DFT results

an O vacancy with 2 N in place of 2 O beside it near the interface of amorphous SiO2 on amorphous InGaZnO4 (model 2), 1.2 Å into the amorphous InGaZnO4 from interface 1 by HSE06 hybrid DFT (remark: one site in one model; a metastable level; the glass itself may hold the carrier; includes a wider rearrangement of the stack; this method missed its lab check) → ε(+2/+1) − E_VBM, a-InGaZnO4 0.23 eV